First-principles data

formula & symmetry & case & theory & average DOS within approximately ±0.4 eV of the Fermi level [states/eV per atom] \\
\hline
SrGa$_6$ & P4/mmm, no. 123 & - & r2SCAN+SOC & 0.278 \\
Ga$_3$B$_5$N$_7$As & R3m, no. 160 & Be substitutional on B ($\mathrm{Be_{B}}$) (site 3 of 5), 20% Be doping & rVV10 & 0.185 \\